Simulation summary

With r²SCAN+rVV10, we obtain for the reaction Ru(dmbd)(CO)3 → Ru(dmbd)(CO)2* + CO* (Ru(dmbd)(CO)3 = tricarbonyl(2,3-dimethylbutadiene)ruthenium) at a full inhibitor layer of aniline (bound by aniline → C6H6N* + ½ H2; 4.5 per nm²), less one molecule per cell, on pristine (100) surface of TiN (1.78 nm² of surface per supercell) a Bader atomic charge of the Ti atom taking part in the reaction, at the transition state of 1.85 e, a Bader atomic charge of the Ru atom taking part in the reaction, at the transition state of 0.80 e and a Bader atomic charge of the C atom taking part in the reaction, at the transition state of 0.85 e.